LDA (VWN) predicts that Pt2Co3Ni3 (space group C2/m) has a computed energy band gap of 0.0 eV. GGA-PBE predicts that a neutral H interstitial in PdTeSe (space group P3m1) (27-atom cell, from the pure elements) has a formation energy E_f of 0.7 eV.